Computed values

1. triclinic C6H7N3OS (P-1): r²SCAN+rVV10 shifted to the HSE06 gap n_∞ 1.96, high-frequency dielectric constant 3.84, refractive index at a wavelength of 589 nm 2.07, long-wavelength birefringence 0.560, birefringence (λ = 589 nm) 0.675, Abbe number V_d 9.2
2. Cs2KNiF6 (I4/mmm): r²SCAN+U shifted to the HSE06 gap n_∞ 1.56, high-frequency dielectric constant 2.43, refractive index at a wavelength of 589 nm 1.58, long-wavelength birefringence 0.037, birefringence (λ = 589 nm) 0.038, Abbe number V_d 36
3. triclinic RbVO2(IO3)2 (P-1): r²SCAN shifted to the HSE06 gap n_∞ 1.95, high-frequency dielectric constant 3.81, refractive index at a wavelength of 589 nm 2.01, long-wavelength birefringence 0.117, birefringence (λ = 589 nm) 0.125, Abbe number V_d 25
4. monoclinic Cs2Mg3MoF12 (C2/m): r²SCAN+U shifted to the HSE06 gap n_∞ 1.50, high-frequency dielectric constant 2.24, refractive index at a wavelength of 589 nm 1.51, long-wavelength birefringence 0.018, birefringence (λ = 589 nm) 0.022, E_onset (direct absorption, α = 1/μm) 4.04 eV
5. triclinic Bi14WO24 (P1): r²SCAN shifted to the HSE06 gap + SOC n_∞ 2.31, high-frequency dielectric constant 5.33, refractive index at a wavelength of 589 nm 2.42, long-wavelength birefringence 0.017, birefringence (λ = 589 nm) 0.019, Abbe number V_d 15
6. TlPuSe4 (P4/nbm): r²SCAN+rVV10 shifted to the HSE06 gap n_∞ 2.89, high-frequency dielectric constant 8.34, refractive index at a wavelength of 589 nm 3.04, long-wavelength birefringence 0.516, birefringence (λ = 589 nm) 0.366, E_onset (direct absorption, α = 1/μm) 1.74 eV
7. monoclinic C2H6NiO6 (P21/c): r²SCAN+U+rVV10 shifted to the HSE06 gap n_∞ 1.58, high-frequency dielectric constant 2.49, refractive index at a wavelength of 589 nm 1.59, long-wavelength birefringence 0.076, birefringence (λ = 589 nm) 0.081, Abbe number V_d 55
8. monoclinic Cu2GeF8 (C2/m): r²SCAN+rVV10 shifted to the HSE06 gap n_∞ 1.50, high-frequency dielectric constant 2.24, refractive index at a wavelength of 589 nm 1.51, long-wavelength birefringence 0.087, birefringence (λ = 589 nm) 0.093, Abbe number V_d 68